First-principles data

| compound | symmetry | functional | remark | result |
|---|---|---|---|---|
| TiNb2 | C2/m, no. 12 | DFT (r2SCAN) | elastically unstable | ρ_calc 7.31 g cm⁻³ |
| VFeGe | Ima2, no. 46 | DFT (r2SCAN) | - | V 3d projected DOS at the Fermi level (states/eV per V atom) 1.01; Fe 3d projected DOS at the Fermi level (states/eV per Fe atom) 0.66; Ge 4s projected DOS at the Fermi level (states/eV per Ge atom) 0.012; Ge 4p projected DOS at the Fermi level (states/eV per Ge atom) 0.098 |
| CaZnGe | P-6m2, no. 187 | DFT (r2SCAN) | - | absorptive part of the interband relative permittivity at 3 eV 9.9; absorptive part of the interband relative permittivity at 5 eV 7.8 |
| L10 VPt | - | DFT (r2SCAN) | - | mean Bader charge on vanadium atoms 1.12 e; mean Bader charge on platinum atoms -1.12 e |